Computed values

* H-decorated V_N near the interface between Si3N4 and the polar GaN surfaces, 6.0 Å into the GaN from interface 2, the N face, (000-1), of GaN against Si3N4: TASK (remark: one site in one model; a metastable level in HSE06; the passivant doesn't stay bonded at the defect; the same calculation in HSE06 missed its lab check) trap energy E_T − E_V for the +2/+1 transition, with respect to the GaN valence band 2.03 eV
* O vacancy close to the SiO2/GaN interface for the two polar orientations of GaN, 2.5 Å into the amorphous SiO2 from interface 1, the Ga face, (0001), of GaN against SiO2: DFT-HSE06 (remark: one site in one model; a metastable level; the defect moves or rebonds away from this site; this method missed its lab check) trap energy E_T − E_V for the +2/+1 transition, with respect to the GaN valence band 2.52 eV